Simulation summary

- Si0.5Ge0.5(100) fully covered by OH–Si–Ge–H dimers, with the adsorbates on alternating sides of the row, etch step (*Ge)(*GeH)(*Si)Si(OH) + H2O(g) + H2O(g) → (*Ge)(*GeH)Si(OH)2 + *SiH + H2O(g) (H2O breaking the Si-Si back bond, with a second H2O as the proton's relay), at the Si that starts bonded to O at 1.66, Si at 2.36, Ge at 2.40 and Ge at 2.47 Å, whose 2.36 Å bond breaks, 1.22 nm² cell: transition-state theory on HSE06-D3(BJ)//r²SCAN+rVV10 with a ωB97M-V cluster correction (remark: r2SCAN+rVV10 missed its lab check on barriers; one random arrangement of the alloy) common logarithm of the rate coefficient in s⁻¹ for crossing the barrier from the adsorbed state at 25 °C -18.0, common logarithm of the rate coefficient in s⁻¹ for crossing the barrier from the adsorbed state at 250 °C -5.6, common logarithm of the rate coefficient in s⁻¹ for crossing the barrier from the adsorbed state at 600 °C 1.0